DFT results

CuSiSO2 (No. 26) was studied in LDA (remark: doubtful: it includes the strain energy of another functional's geometry), where its mixing enthalpy with respect to Pmma CuSiO3 and Pmma CuSiS3 equals -7.927 meV atom⁻¹.